When orthorhombic Al10Fe2Sc (Cmcm, #63) is calculated with DFT (r2SCAN), the formation energy per atom is -0.3 eV atom⁻¹.
We ran DFT (r2SCAN) on tetragonal As2CoPd2Rh (P-4m2, #115) and found that its formation energy per atom is -0.4 eV atom⁻¹.
When orthorhombic Co5Ni6Pd (Cmmm, #65) is calculated with DFT (r2SCAN), the formation energy per atom is 0.0 eV atom⁻¹.
We ran DFT (r2SCAN) on tetragonal Al3Ni2V (P4/mmm, #123) and found that its formation energy per atom is -0.5 eV atom⁻¹.
When Sr2Cu3Zn2 (C2/m) is calculated with DFT (r2SCAN), the formation energy per atom is -0.1 eV atom⁻¹.
When orthorhombic Ag2InS4Sn (Pmn21, #31) is calculated with r2SCAN+rVV10, the formation energy per atom is -0.4 eV atom⁻¹.
We ran DFT (r2SCAN) on trigonal Ge2LaLiZn2 (P-3m1, #164) and found that its formation energy per atom is -0.6 eV atom⁻¹.
When Sc2WRu3 (Cmmm) is calculated with DFT (r2SCAN), the formation energy per atom is -0.5 eV atom⁻¹.
When hexagonal Al3Ge2WY3 (P-62m, #189) is calculated with DFT (r2SCAN), the formation energy per atom is -0.6 eV atom⁻¹.
We ran DFT (r2SCAN) on monoclinic Co2Mn3S8 (C2/m, #12) and found that its formation energy per atom is -0.7 eV atom⁻¹.
We ran r2SCAN+rVV10 on tetragonal AgCl6Cs2Hg (I4/mmm, #139) and found that its formation energy per atom is -1.4 eV atom⁻¹.
When trigonal BrFeTh (P-3m1, #164) is calculated with r2SCAN+rVV10, the formation energy per atom is -0.8 eV atom⁻¹.
We ran DFT (r2SCAN) on tetragonal Ge4Ir3PtY2 (P-4m2, #115) and found that its formation energy per atom is -0.8 eV atom⁻¹.
We ran DFT (r2SCAN) on monoclinic FeMnNaS3 (P21/m, #11) and found that its formation energy per atom is -0.9 eV atom⁻¹.
We ran r2SCAN+rVV10 on monoclinic Ag3ScTe6Y2 (C2/m, #12) and found that its formation energy per atom is -1.0 eV atom⁻¹.
When tetragonal CaO2Y2 (I4/mmm, #139) is calculated with r2SCAN+rVV10, the formation energy per atom is -2.5 eV atom⁻¹.
We ran r2SCAN+rVV10 on AgGa5Te8 (P-42m) and found that its formation energy per atom is -0.4 eV atom⁻¹.
We ran DFT (r2SCAN) on cubic CaIn4La (F-43m, #216) and found that its formation energy per atom is -0.5 eV atom⁻¹.
We ran r2SCAN+rVV10 on orthorhombic Au2Cs4HI (Cmcm, #63) and found that its formation energy per atom is -0.6 eV atom⁻¹.
We ran r2SCAN+U on trigonal Br6NaPuRb (P-31c, #163) and found that its formation energy per atom is -1.8 eV atom⁻¹.
When orthorhombic LaMgRbS3 (Cmcm, #63) is calculated with r2SCAN+rVV10, the formation energy per atom is -1.9 eV atom⁻¹.
We ran DFT (r2SCAN) on LaAuAl4Si2 (R-3m) and found that its formation energy per atom is -0.5 eV atom⁻¹.
We ran r2SCAN+U on monoclinic Br6LiPuTl2 (P21/c, #14) and found that its formation energy per atom is -1.5 eV atom⁻¹.
When monoclinic MnSe6Ta2 (C2/m, #12) is calculated with r2SCAN+rVV10, the formation energy per atom is -0.8 eV atom⁻¹.
When hexagonal Pd2S6TeV3 (P-62m, #189) is calculated with DFT (r2SCAN), the formation energy per atom is -0.8 eV atom⁻¹.
When C4H4Li2O6 (C2) is calculated with r2SCAN+rVV10, the formation energy per atom is -1.2 eV atom⁻¹.
We ran DFT (r2SCAN) on hexagonal Al2Hf6Ru (P-62m, #189) and found that its formation energy per atom is -0.4 eV atom⁻¹.
We ran DFT (r2SCAN) on tetragonal H6PdSr2 (I4/mmm, #139) and found that its formation energy per atom is -0.6 eV atom⁻¹.
We ran DFT (r2SCAN) on rhombohedral Cu3Rh3Se8 (R-3m, #166) and found that its formation energy per atom is -0.4 eV atom⁻¹.
We ran DFT (r2SCAN) on cubic AlCu7 (Fm-3m, #225) and found that its formation energy per atom is -0.1 eV atom⁻¹.
When cubic GaMgPtRu (F-43m, #216) is calculated with DFT (r2SCAN), the formation energy per atom is -0.6 eV atom⁻¹.
We ran DFT (r2SCAN) on tetragonal F8NaRe (P4/nmm, #129) and found that its formation energy per atom is -2.4 eV atom⁻¹.